Simulation summary

Crystal; Space group; System; Method; Remark; Result
InAlSb2; R3m; +1% (0001) biaxial strain; mBJ; -; harmonic average of the effective mass of holes over crystal directions 0.145 m_0
InAlS2Se; Cmc21; +3% biaxial strain in the (010) plane; r2SCAN+D3(BJ); -; "harmonic average of the effective mass of holes over crystal directions 0.823 m_0; strain energy Es 16.32 meV/atom; average in-plane stress (tensile positive) 3.647 GPa"
Ba4C2N4Br2ICl; P1; -; DFT-PBEsol; doubtful; harmonic average of the effective mass of holes over crystal directions 2.805 m_0
MgPb2SnTe4; P2/m; -; DFT-r2SCAN; -; harmonic average of the effective mass of holes over crystal directions 0.066 m_0
zircon-type ytterbium arsenate; -; +1.5% strain applied along the [001] axis; MS2; doubtful; harmonic average of the effective mass of holes over crystal directions 2.768 m_0
Ba4Zr3TiO12; P4/mmm; at 8 GPa; DFT-PBEsol; doubtful; harmonic average of the effective mass of holes over crystal directions 1.334 m_0
K2CdSiTe4; Fmm2; +0.75% (010) biaxial strain; r2SCAN+rVV10; -; "harmonic average of the effective mass of holes over crystal directions 0.627 m_0; strain energy Es 0.594 meV/atom; average in-plane stress (tensile positive) 0.383 GPa"
SnGe2O6; P-31m; -; TASK; doubtful; harmonic average of the effective mass of holes over crystal directions 2.691 m_0
C5H8Te3; C2/c; -; r2SCAN+D4; -; harmonic average of the effective mass of holes over crystal directions 1.462 m_0
Ba2ZnTeO6; R-3m; -; DFT-PBEsol; doubtful; harmonic average of the effective mass of holes over crystal directions 1.722 m_0
C18H12Br4; P-1; +1.2% (001) biaxial strain; rVV10; doubtful; harmonic average of the effective mass of holes over crystal directions 0.526 m_0
TiGe2SiO8; Cmmm; -; AM05; -; harmonic average of the effective mass of holes over crystal directions 1.550 m_0
YLa3O6; R-3; -; DFT-r2SCAN; doubtful; harmonic average of the effective mass of holes over crystal directions 2.029 m_0
Sn2GeSSe5; P3m1; -; r2SCAN+rVV10; doubtful: the gap is so narrow that the bands may be inverted; harmonic average of the effective mass of holes over crystal directions 0.565 m_0
YGaI2Cl2; P-1; -2% (001) biaxial strain; vdW-DF; -; harmonic average of the effective mass of holes over crystal directions 0.717 m_0
CI2Se4; Pna21; -; r2SCAN+rVV10; doubtful: it relaxed to a cell whose proportions differ from the given one's by over 8%; harmonic average of the effective mass of holes over crystal directions 2.057 m_0
ScZrTaO6; P42nm; sheared by +1.5% between the [001] and [110] axes; DFT-r2SCAN; -; "harmonic average of the effective mass of holes over crystal directions 2.032 m_0; strain energy Es 0.841 meV/atom; shear stress 1.478 GPa"
YHCl2; P63/mmc; -0.5% uniaxial strain along [1-100]; r2SCAN+D3(BJ); -; "harmonic average of the effective mass of holes over crystal directions 2.026 m_0; strain energy Es 0.170 meV/atom; uniaxial tensile stress (negative in compression) -0.555 GPa"
Ag2CdSnTe4; I-42m; -; MGGAC; -; "harmonic average of the effective mass of holes over crystal directions 0.257 m_0; median of the optical transition energies 4.348 eV"
SrHOF; P63mc; -; DFT (LDA); doubtful: it relaxed to a cell whose proportions differ from the given one's by over 8%; harmonic average of the effective mass of holes over crystal directions 4.632 m_0
InGa6As7; R3; at the lattice parameters of InGa6P7; DFT-PBEsol; -; harmonic average of the effective mass of holes over crystal directions 0.132 m_0
AuS2Cl; C2221; -; DFT (LDA); doubtful: it relaxed to a cell whose proportions differ from the given one's by over 8%; "harmonic average of the effective mass of holes over crystal directions 0.590 m_0; Voigt–Reuss–Hill shear modulus 8.46 GPa; Young's modulus E in the Hill approximation 23.41 GPa; νH 0.383"
SrMnTeO6; P312; -; DFT-HSE06; -; "harmonic average of the effective mass of holes over crystal directions 2.882 m_0; Voigt–Reuss–Hill shear modulus 55.02 GPa; Young's modulus E in the Hill approximation 141.4 GPa; C11 250.4 GPa; C12 104.6 GPa; C13 56.16 GPa"
Cs2PtSb2; Cmcm; -; DFT-r2SCAN; doubtful; harmonic average of the effective mass of holes over crystal directions 1.559 m_0
BaCr2O5; Pmmn; -; DFT-PBEsol; doubtful: the gap is so narrow that the bands may be inverted; harmonic average of the effective mass of holes over crystal directions 0.974 m_0
Ba4Ca2SnGeTe8; C2/m; -; DFT (LDA); doubtful; harmonic average of the effective mass of holes over crystal directions 0.638 m_0
NaClF6; R-3; -; PBEsol+D3; -; harmonic average of the effective mass of holes over crystal directions 2.203 m_0
WTeO6; Cmmm; +1.6% (100) biaxial strain; DFT-r2SCAN; doubtful; "harmonic average of the effective mass of holes over crystal directions 1.676 m_0; strain energy Es 10.57 meV/atom"
CsScS2; R-3m; -; DFT (LDA); -; harmonic average of the effective mass of holes over crystal directions 0.488 m_0
Ag3Ga2InSeS5; P1; -; DFT-r2SCAN; -; harmonic average of the effective mass of holes over crystal directions 0.447 m_0
Mg2SnZnO4; P2/m; pressurized to 16 GPa; BLYP+D3; -; harmonic average of the effective mass of holes over crystal directions 0.968 m_0
C10H24Cu2N4O8; P-1; at 4 GPa; rVV10; "not the ground state; doubtful: two programs disagree under rVV10"; "harmonic average of the effective mass of holes over crystal directions 3.062 m_0; maximum local spin moment 0.000 μ_B"